Simulation summary

Al$_7$GaP$_2$As$_6$ in Pmm2; r2SCAN meta-GGA (remark: doubtful); hole eff. mass (directional harmonic avg.) 0.292 m_0